Calculated properties

- decomposition of adsorbed SiHN(CH3)2 to adsorbed N(CH3)2 and adsorbed SiH on Co/Si-terminated CoSi(100): harmonic transition-state theory on r2SCAN+rVV10//rev-vdW-DF2 (remark: the same calculation in rev-vdW-DF2 missed its lab check on barriers; the slab's lower magnetic state isn't used) log₁₀ of the forward rate constant kf (s⁻¹) at 200 °C 2.7, log₁₀ of the forward rate constant kf (s⁻¹) at 300 °C 4.6, log₁₀ of the forward rate constant kf (s⁻¹) at 400 °C 5.9, log₁₀(k_−1/s⁻¹), reverse step, per site with θ = 1 for each reacting adsorbate, T = 300 °C 6.3
- bare Ru(0001), reaction triazole → C2H2N3* + H* (by N-H scission; triazole = 1,2,4-triazole), 1.01 nm² cell: optB88-vdW//r2SCAN+rVV10 (remark: r2SCAN+rVV10 missed its lab check on barriers) activation energy from the adsorbed state 0.42 eV, transition-state level, with the zero of energy at the separated reactants -0.75 eV